DFT results

When the reaction O-SiMe3* + Zr(NMe2)4 → O-Zr(NMe2)3* + SiMe3(NMe2) (inhibitor's displacement; following O-H* + SiMe3(NMe2) → O-SiMe3* + HNMe2; the grafted Si is bonded to one O of the surface) on SiO$_{2}$(101) surface (α-cristobalite) bearing 4.9 OH/nm² as single silanols (in-plane supercell area 1.63 nm²) is calculated with rev-vdW-DF2//r2SCAN+rVV10 (remark: not checked against measurements; a barrierless path may exist; includes a rearrangement after desorption; the saddle may be that of another motion), the overall activation energy, largest rise from any state to a later one, with desorption included is 1.95 eV.